First-principles data

Q: What does DFT (PBEsol) give for B₄P₂AsSb (Amm2)?
A: The longitudinal wave velocity of the polycrystalline aggregate is 8.150 km s⁻¹, the shear sound speed (polycrystalline) is 5.195 km s⁻¹ and the θD from the mean sound velocity is 714.0 K.

Task: estimate the PET-OMAD-S (machine-learned potential) result for SrCaAuP (F-43m).
Answer: longitudinal wave velocity of the polycrystalline aggregate 3.794 km s⁻¹, shear sound speed (polycrystalline) 2.091 km s⁻¹ and θD from the mean sound velocity 241.8 K

Task: estimate the DFT (PBEsol) result for W4NbMo3 (Cm).
Answer: longitudinal wave velocity of the polycrystalline aggregate 5.640 km s⁻¹, shear sound speed (polycrystalline) 3.018 km s⁻¹ and θD from the mean sound velocity 400.4 K

Q: What does PET-OMat-S (machine-learned potential) give for Ca₆TiS₈ (Fm3̄m)?
A: The longitudinal wave velocity of the polycrystalline aggregate is 6.209 km s⁻¹, the shear sound speed (polycrystalline) is 3.675 km s⁻¹ and the θD from the mean sound velocity is 420.3 K.